unsupported c-HfO2(111) film (P-43m, 5 cation layers), at -1.5% biaxial strain, bare, held to its symmetry by r2SCAN+rVV10 (remark: not checked against measurements; keeps its phase only while its symmetry is held) => average cation Bader charge in cation layer 1 (counted from the positive polar surface) 2.68 e, average cation Bader charge in cation layer 2 (counted from the positive polar surface) 2.69 e, average cation Bader charge in cation layer 3 (counted from the positive polar surface) 2.68 e, average cation Bader charge in cation layer 4 (counted from the positive polar surface) 2.68 e, average cation Bader charge in cation layer 5 (counted from the positive polar surface) 2.67 e
wurtzite polymorph of Al0.83Sc0.17N with 4.17 vacancies per 100 cation sites charge-balanced by 4.17 vacancies per 100 N sites, 0 GPa, Al38Sc8N46 quasirandom supercell, single configuration by r2SCAN => ε11^S (static, ⊥ c) 8.79, ε33^S (static) 12.68
amorphous InGaZnO4, Ga atom (neighbours O at 1.75, 1.76 and 1.79 Å; nearest metal Ga at 3.04 Å; 2.08 Å from the defect) at an O vacancy (charge +2; the missing O was bonded to 2 Ga and 1 Zn; nearest metals Zn at 1.9 Å, Ga at 2.1 Å, Ga at 2.7 Å, In at 3.6 Å and Ga at 3.8 Å) by HSE06 on r2SCAN geometries (remark: such values missed their lab check; a learned potential made the glass; includes a lasting rearrangement of the glass) => ⁷¹Ga quadrupole coupling constant (C_Q) 68.7 MHz, asymmetry parameter η of the electric field gradient tensor 0.20
amorphous SiO2 with 4.1 OH per nm², reaction O-Si(SiCl3)Cl2* + H2O → O-Si(SiCl3)Cl(OH)* + HCl (co-reactant's ligand exchange; following O-H* + Si2Cl6 → O-Si(SiCl3)Cl2* + HCl; the grafted Si is bonded to one O of the surface; SiCl3 = trichlorosilyl), 1.45 nm² cell by ωB97M-V//r2SCAN+rVV10 (remark: not checked against measurements; one patch of a glass that a learned potential made) => ΔE_ads before reaction (negative if bound) -0.49 eV, reaction energy after desorption of the gaseous product, relative to the separated reactants -0.25 eV, ΔE_rxn from the separated reactants to the adsorbed products, prior to desorption -0.46 eV, desorption energy of the volatile product 0.21 eV